Calculated properties

La4RhIrAu2 (P2/m)
functional: DFT-r2SCAN
remark: metallic, and in good metals electrons carry most of the heat
Pugh ratio (K/G): 2.63
longitudinal sound velocity: 3.22 km s⁻¹
transverse elastic wave velocity v_t: 1.62 km s⁻¹
Debye velocity: 1.82 km s⁻¹
Debye temperature θ_D: 178 K
κ_min: 0.39 W/(m·K)

orthorhombic magnesium boride MgB4 (Pnma)
functional: DFT-r2SCAN
elastic constant C11: 241 GPa
elastic constant C12: 13.1 GPa
elastic constant C13: 175 GPa
elastic constant C22: 515 GPa
elastic constant C23: 37.7 GPa
elastic constant C33: 297 GPa

trigonal strontium palladium vanadium oxide SrPdV2O8 (P-3m1)
functional: r2SCAN shifted to the HSE06 gap
absorption threshold for vertical transitions at α = 1 μm⁻¹: 3.26 eV
calculated absorption edge offset above E_g: 0.05 eV
absorption threshold for vertical transitions at α = 10 μm⁻¹: 3.31 eV
direct-transition absorption coefficient α(589 nm): 0.00 per μm
ideal solar cell efficiency for a 0.5 μm thick absorber with direct absorption only: 2.4 %

BaAuSb3 (P21/m)
functional: r2SCAN+rVV10
volume per atom: 29.2 Å³/atom

Na3Co(NO2)6 (R-3)
functional: r2SCAN+U
density-of-states mass of conduction electrons: 11 mₑ
effective DOS N_c (T = 300 K): 9.4e+20 cm⁻³
energy separation to the next conduction band: 0.00 eV
hole effective mass m_h*: 2.7 mₑ
hole density-of-states effective mass: 9.5 mₑ
N_v at 300 K: 7.4e+20 cm⁻³

Ba3Au4Al4 (Cmcm)
functional: DFT-r2SCAN
D(E_F) with spin-orbit interaction: 0.43 per eV per atom

Mg2CdSeS2 (Cmc21)
functional: r2SCAN+rVV10
elastic constant C11: 84.0 GPa
elastic constant C12: 49.1 GPa
elastic constant C13: 42.3 GPa
elastic constant C22: 83.0 GPa
elastic constant C23: 42.1 GPa
elastic constant C33: 88.3 GPa

tetragonal LiInO2
functional: DFT-r2SCAN
Pugh ratio (K/G): 1.76
longitudinal sound velocity: 5.70 km s⁻¹
transverse elastic wave velocity v_t: 3.24 km s⁻¹
Debye velocity: 3.60 km s⁻¹
Debye temperature θ_D: 483 K
κ_min: 1.4 W/(m·K)

Sr2CaAu6 (P6/mmm)
functional: DFT-r2SCAN
principal EFG component V_zz at the Sr site: 0.51 ×10²¹ V/m²
Sr-site field-gradient asymmetry parameter: 0.00
magnitude of the Sr quadrupole coupling constant: 3.74 MHz
frequency of the uppermost Sr NQR line: 0.624 MHz
principal EFG component V_zz at the Ca site: -0.29 ×10²¹ V/m²
Ca-site field-gradient asymmetry parameter: 0.00

Fr2MnBr5 (I4mm)
functional: r2SCAN+U+rVV10
distance between the nearest manganese and bromine atoms: 2.48 angstrom
distance between the nearest francium and bromine atoms: 3.77 angstrom

orthorhombic intermetallic Cr2Co3Ni3 (Pmmm)
functional: DFT-r2SCAN
d_NN(Co–Co): 2.49 angstrom
distance between the nearest cobalt and nickel atoms: 2.49 angstrom
distance between the nearest chromium and nickel atoms: 2.49 angstrom

orthorhombic tantalum niobium iron boride TaNbFe2B2 (Amm2)
functional: DFT-r2SCAN
magnitude of the Nb spin magnetic moment with spin-orbit coupling: 0.17 μ_B
net spin magnetisation including spin-orbit coupling: 4.38 μB per formula unit

trigonal lithium niobium oxide Li3Nb6O11 (P-3m1)
functional: DFT-r2SCAN
distance between the nearest niobium and oxygen atoms: 1.99 angstrom
distance between the nearest lithium and oxygen atoms: 2.01 angstrom

orthorhombic Sr4Y2Cu4Fe2O15 (Fmmm)
functional: r2SCAN+U
elastic constant C11: 248 GPa
elastic constant C12: 130 GPa
elastic constant C13: 68.3 GPa
elastic constant C22: 277 GPa
elastic constant C23: 81.9 GPa
elastic constant C33: 204 GPa

La5Si3N9 (Cmce)
functional: DFT-r2SCAN
compression modulus: 144 GPa

monoclinic palladium rhodium telluride Pd3RhTe8 (C2/m)
functional: r2SCAN+rVV10
volume per atom: 24.4 Å³/atom

tetragonal intermetallic FePd4Zn (P4/mmm)
functional: DFT-r2SCAN
volume dependence of the magnetic moment, ∂ln m/∂ln V: 0.18
bulk modulus: 168 GPa

trigonal rubidium strontium neptunium bromide RbSrNpBr6 (P-31c), 237Np Mössbauer resonance
functional: DFT-r2SCAN
Np IS vs. NpAl2: 29 mm/s

rhombohedral Na4Sn2Si3O12 (R-3c)
functional: DFT-r2SCAN
2p-projected electron count per O site in the occupied bands: 5.2
normalized first moment of the occupied O 2p projected density of states about the VBM: -2.29 eV

cubic scandium ruthenium rhodium germanide ScRuRhGe (F-43m)
functional: DFT-r2SCAN
compression modulus: 199 GPa

Hf2PbC (P63/mmc)
functional: DFT-r2SCAN
lightness (L*): 76
CIELAB a*: 0.00
b* value: -1
C*_ab: 1

triclinic intermetallic Pd3Ag6Au2 (P-1)
functional: DFT-r2SCAN
distance between the nearest palladium and silver atoms: 2.82 angstrom
distance between the nearest palladium and gold atoms: 2.82 angstrom
d_NN(Ag–Ag): 2.84 angstrom

trigonal TiTa2Se2S4 (P3m1)
functional: r2SCAN+rVV10
magnitude of the Ta spin magnetic moment with spin-orbit coupling: 0.29 μ_B
net spin magnetisation including spin-orbit coupling: 1.28 μB per formula unit

monoclinic bismuth iron iodide BiFe2I8 (Cm)
functional: r2SCAN+U+rVV10
normalized first moment of the occupied I 5p projected density of states about the VBM: -1.76 eV